DFT results

* FeCr₃S₆ (No. 146), element: Fe: r2SCAN+U (U by linear response) band gap calculated with r2SCAN+U using its own U and without V 0.94 eV